With r2SCAN shifted to the HSE06 gap, we obtain for CuMgPdO4 [Imma] a computed onset above band gap of 0.57 eV, an onset of direct absorption at 10 per μm of 3.30 eV, a direct absorption at 589 nm of 0.00 per μm and an efficiency of an ideal solar cell 0.5 μm thick by direct absorption of 7.1 %.
With r2SCAN, we obtain for Zr6Ti4Al3Sb3 [P-62m] a formation energy of -0.64 eV per atom.
Calculations on Sb-121 Moessbauer spectrometry of Ag$_{5}$CaO$_{6}$Sb [#163] with r2SCAN yield an isomer shift against InSb (Sb) of 7.38 mm/s, a quadrupole coupling (Sb) of 0.05 mm/s, a field gradient Vzz (Sb) of -0.119 ×10²¹ V/m² and a field gradient's asymmetry (Sb) of 0.00.
With r2SCAN, we obtain for AuLaSr [#63] a states at the Fermi level per eV per atom of its element (Sr 4d) of 0.58, a states at the Fermi level per eV per atom of its element (La 5d) of 1.50, a states at the Fermi level per eV per atom of its element (La 4f) of 0.10 and a states at the Fermi level per eV per atom of its element (Au 5d) of 0.082.
Calculations on Mg$_{8}$NiZn$_{2}$ [#12] with r2SCAN yield a resistivity times mean free path along worst axis of 15.1 ×10⁻¹⁶ Ω m².
With r2SCAN, we obtain for anatase-type SnO2 [I41/amd] a formation energy of -1.78 eV per atom. In experiments on SnO2 (P42/mnm), the formation enthalpy is -1.995 eV/atom (298 K).
Calculations on Ir-193 Moessbauer spectrometry of GaIrV$_{2}$ [#71] with r2SCAN yield an isomer shift against Ir metal (Ir) of 0.31 mm/s.
With r2SCAN, we obtain for Ag$_{4}$Ga$_{4}$In [#137] a colour CIELAB (L*) of 89, a colour CIELAB (a*) of 0.00, a colour CIELAB (b*) of 0.00 and a colour CIELAB (C*) of 1.
Calculations on AuGe$_{4}$K$_{3}$ [#59] with r2SCAN yield a distance to the next valence band of 0.00 eV.
With r2SCAN, we obtain for O$_{12}$Re$_{2}$Tm$_{5}$ [#12] an effective density of valence states at 300 K of 2.9e+20 per cm³, a distance to the next valence band of its spin of 0.35 eV and a distance to the valence top of the other spin of 0.32 eV.
With r2SCAN, we obtain for Ga$_{4}$InLa$_{2}$Zn$_{3}$ [#115] an absorption of a small sphere in water (400 to 700 nm) of 11 μm²/μm³ and an absorption of a small sphere in water (700 to 1350 nm) of 4.6 μm²/μm³.
Calculations on MnPt$_{4}$ [#87] with r2SCAN yield a sizes of spin moments (with spin-orbit coupling, Mn) of 4.05 μB.
Calculations on Cl$_{7}$Ga$_{2}$In [#33] with r2SCAN+rVV10 yield a computed band gap of 3.90 eV.
Calculations on Ba$_{2}$Cu$_{5}$GdS$_{6}$ [#12] with HSE06 yield a computed least direct gap of 2.05 eV.
Calculations on SbScTe [#139] with r2SCAN+rVV10 (remark: metallic, and in good metals electrons carry most of the heat) yield a bulk over shear modulus of 1.93, a longitudinal sound speed of 4.30 km/s, a transverse sound speed of 2.38 km/s, a mean sound speed of 2.65 km/s, a Debye temperature of 268 K and a minimum lattice thermal conductivity of 0.58 W/(m K).
With r2SCAN+rVV10, we obtain for C$_{12}$H$_{30}$Cl$_{2}$N$_{2}$NiO$_{6}$ [#2] an electron density of states mass of 14 m_e, an effective density of conduction states at 300 K of 1.3e+21 per cm³, a distance to the next conduction band of its spin of 0.21 eV, a distance to the conduction bottom of the other spin of 2.00 eV, a hole mass of 17 m_e and a hole density of states mass of 7.8 m_e.